compound; system; method; remark; segregation energy relative to a substitutional site in bulk MoSi2 (negative = favorable segregation) [eV]
Ti substituting for Mo at the (211) twin boundary in C11b MoSi2; segregation site: most open Mo, boundary area per solute atom = 0.85 nm²; DFT (r2SCAN); not checked against measurements; -0.59